DFT results

KCu9 in P-31m by r2SCAN+rVV10 -> magnetic moment 0.00 μ_B/atom
thallium strontium oxide (Tl2Sr3O4) in P-3m1 by r2SCAN+rVV10 -> E_form -2.27 eV atom⁻¹